First-principles data

- one Ca atom on free-standing pristine monolayer 1T-ZrS2, where it lands: r2SCAN+rVV10 (remark: the spin state depends on the k-mesh) Hirshfeld-partitioned spin magnetization on Ca 0.02 μB, N↑ − N↓ 2 μB